Computed values

r2SCAN+rVV10 run on ZnIn2S4 in I-4 finished: hole conductivity effective mass (directional harmonic mean) = 0.479 m_0
PBE run on cubic PbF2, -1.2% (001) biaxial strain (remark: doubtful) finished: hole conductivity effective mass (directional harmonic mean) = 4.502 m_0
PBE run on Ba2Sb2O5 in P21/c, No. 14, +1% (001) biaxial strain (remark: doubtful) finished: hole conductivity effective mass (directional harmonic mean) = 1.413 m_0
LDA run on MgZn2O3 in Cm, No. 8, (100) in-plane biaxial strain of +3.6%, no out-of-plane cell relaxation finished: hole conductivity effective mass (directional harmonic mean) = 0.651 m_0
PBEsol run on In3Al2P3As2 in Cm, No. 8 (remark: doubtful) finished: hole conductivity effective mass (directional harmonic mean) = 0.179 m_0
r2SCAN run on KZnCO3F in P-6m2, No. 187 (remark: doubtful) finished: hole conductivity effective mass (directional harmonic mean) = 2.413 m_0
revTPSS run on CsTlTiF6 in P3m1, No. 156, -3% strain applied along the [11-20] axis (remark: doubtful) finished: hole conductivity effective mass (directional harmonic mean) = 2.551 m_0
vdW-DF run on Y4MgZnSe8 in F-43m, No. 216, under an applied pressure of 0.5 GPa finished: hole conductivity effective mass (directional harmonic mean) = 0.449 m_0
PBE run on SrAl2ZrO6 in Imm2, No. 44, under an applied pressure of 6 GPa (remark: doubtful) finished: hole conductivity effective mass (directional harmonic mean) = 1.374 m_0
PBEsol run on PbFCl in P63/mmc, No. 194, -0.5% strain applied along the [0001] axis finished: hole conductivity effective mass (directional harmonic mean) = 0.784 m_0, E(ε) − E(0) = 0.115 meV atom⁻¹, uniaxial tensile stress (negative in compression) = -0.164 GPa
r2SCAN+rVV10 run on Se in P3121, No. 152 (remark: doubtful: it relaxed to a cell whose proportions differ from the given one's by over 8%) finished: hole conductivity effective mass (directional harmonic mean) = 0.370 m_0, polycrystalline shear modulus in the Voigt-Reuss-Hill approximation = 11.54 GPa, Young's modulus (Voigt–Reuss–Hill average) = 29.28 GPa, C11 = 23.12 GPa, C12 = 8.71 GPa [experimental value: hole mass 1.4 m_e (trigonal, density-of-states), shear modulus 6.46 GPa (gray), Young's modulus 24 GPa, C11 18.7 GPa (hexagonal, single crystal, 300 K), C12 7.3 GPa (trigonal, single crystal, 298 K)]
PBE run on SnSiO4 in C2, +0.5% uniaxial strain along [010] finished: hole conductivity effective mass (directional harmonic mean) = 1.998 m_0, E(ε) − E(0) = 0.015 meV atom⁻¹, uniaxial tensile stress (negative in compression) = 0.239 GPa
PBEsol run on ZrGeO4 in P-4m2, No. 115 (remark: doubtful) finished: hole conductivity effective mass (directional harmonic mean) = 1.542 m_0
LDA run on In2Sb2S3Te3 in Cm (remark: doubtful) finished: hole conductivity effective mass (directional harmonic mean) = 0.447 m_0
r2SCAN run on Y4N3F3 in C2, No. 5 finished: hole conductivity effective mass (directional harmonic mean) = 2.315 m_0
GLLB-SC run on SbTiNbO6 in P-1, No. 2, +1% (001) biaxial strain finished: hole conductivity effective mass (directional harmonic mean) = 1.304 m_0